{"formula": "hydroxylated α-cristobalite SiO₂(101) (4.9 OH/nm², single silanols)", "case": "etch step (*O)3TiF + HF(g) + H2O(g) → (*O)2TiF2···*OH + H2O(g) (HF adding across the Ti-O back bond, with H2O as the proton's relay; Ti in place of the reacting Si atom), supercell cross-section 1.63 nm²", "xc": "HSE06-D3(BJ)//r2SCAN+rVV10 with a ωB97M-V cluster correction", "remark": "not checked against measurements; a better way to the gas may need less", "desorption energy of the gas-phase product [eV]": 0.75}